Simulation summary

Q: What does DFT (PBEsol) give for Lu4Se3S3 (Pmc21)?
A: The calculated band gap is 0.43 eV.

Q: What does DFT-LDA give for tetragonal TiPd5Sb (P4/mmm)?
A: The calculated band gap is 0.00 eV.

Q: What does HISS give for tetragonal As2CuO4 (P4/ncc) (remark: not the ground state)?
A: The calculated band gap is 2.97 eV.

Task: estimate the DFT (PBEsol) result for monoclinic Nb5Ga (P2/m) (-0.75% uniaxial strain along [100]) (remark: doubtful: it relaxed to a cell whose proportions differ from the given one's by over 8%).
Answer: calculated band gap 0.00 eV

Q: What does GW (G0W0@r2SCAN) give for cubic TiAuGa (F-43m) (on the lattice of HfAuGa)?
A: The calculated band gap is 0.68 eV.

Q: What does DSH give for BeZnSeTe (R3m)?
A: The calculated band gap is 2.78 eV.

Task: estimate the DD-RSH-CAM result for monoclinic Rb2H2Te (C2/c).
Answer: calculated band gap 5.05 eV

Q: What does r2SCAN+D3(BJ) give for monoclinic BaBi2O4 (C2/m) (-1.2% biaxial strain in the (100) plane)?
A: The calculated band gap is 3.15 eV.